DFT results

Task: estimate the DFT (LDA) result for HgGeSe₂ (space group P-6m2).
Answer: density of states within about 0.2 eV of the Fermi energy 0.327 states/eV per atom